DFT results

Q: What does SevenNet-0 (machine-learned potential) give for Ba₃Ti₂SnO₉ (space group Pmm2, #25)?
A: The softest optical mode frequency at q = 0 (negative if unstable) is -191.3 cm-1.

Q: What does DFT-PBE give for CsKCr4As4 (space group C2/m) (at 4 GPa)?
A: The volume per atom is 19.6 Å³/atom.

Task: estimate the DFT (LDA) result for SbNbO₄ (space group Cmmm, #65) (at p = 4 GPa).
Answer: softest optical mode frequency at q = 0 (negative if unstable) -192.3 cm-1

Q: What does DFT-PBE give for HfGeSi₂O₈ (space group I4̄m2, #119) (+0.8% biaxial strain parallel to (001))?
A: The theoretical minimum vertical band gap is 1.254 eV.